Calculated properties

[optB86b-vdW on r²SCAN geometries] Ni3Si (Pm-3m, cubic), Be dissolved, element-rich limits at μ_i = μ_i(pure element) or where a vacancy formation energy reaches zero, other compounds neglected (remark: the same calculation in r2SCAN missed its lab check; this route is in doubt): equilibrium activation energy for diffusion by the Ni vacancy mechanism, relative to its most stable site (Ni-rich limit) = 2.87 eV, Si-rich equilibrium activation enthalpy of diffusion via V_Ni, with its most stable site as the zero of energy = 1.88 eV
[r2SCAN] Al3Ni2 (P-3m1, trigonal), Ag dissolved, element-rich limits at μ_i = μ_i(pure element) or where a vacancy formation energy reaches zero, other compounds neglected (remark: this method missed its lab check; this route is in doubt): equilibrium activation energy for diffusion by the Ni vacancy mechanism, relative to its most stable site (Ni-rich limit) = 5.82 eV, Ni-rich equilibrium activation enthalpy of diffusion via V_Al, with its most stable site as the zero of energy = 2.95 eV, Al-rich equilibrium activation enthalpy of diffusion via V_Ni, with its most stable site as the zero of energy = 3.25 eV, equilibrium activation energy for diffusion by the Al vacancy mechanism, relative to its most stable site (Al-rich limit) = 5.70 eV
[RPBE on r²SCAN geometries] NiSi2 (Fm-3m, cubic), Cu dissolved, element-rich limits at μ_i = μ_i(pure element) or where a vacancy formation energy reaches zero, other compounds neglected (remark: the same calculation in r2SCAN missed its lab check; this route is in doubt): equilibrium activation energy for diffusion by the Ni vacancy mechanism, relative to its most stable site (Ni-rich limit) = 7.55 eV, Si-rich equilibrium activation enthalpy of diffusion via V_Ni, with its most stable site as the zero of energy = 5.21 eV
[optB86b-vdW on r²SCAN geometries] Ni2Si (Pnma, orthorhombic), V dissolved, element-rich limits at μ_i = μ_i(pure element) or where a vacancy formation energy reaches zero, other compounds neglected (remark: the same calculation in r2SCAN missed its lab check): equilibrium activation energy for diffusion by the Ni vacancy mechanism, relative to its most stable site (Ni-rich limit) = 3.42 eV, Si-rich equilibrium activation enthalpy of diffusion via V_Ni, with its most stable site as the zero of energy = 1.82 eV